First-principles data

c-BN, Mo incorporated on the B sublattice (MoB), q = +1, 2 unpaired spins; hybrid DFT (HSE06) (remark: from a small supercell, whose images affect the defect strongly); molybdenum–nitrogen distance for the 4 closest nitrogen neighbors 1.85 Å; harmonic molybdenum–nitrogen stretch constant for the 4 closest nitrogen atoms 27.8 eV/Å²
wurtzite GaN (P63mc), Mo on Ga's site, charge +3; DFT (r2SCAN); molybdenum–nitrogen distance for the 4 closest nitrogen neighbors 1.87 Å; harmonic molybdenum–nitrogen stretch constant for the 4 closest nitrogen atoms 19.1 eV/Å²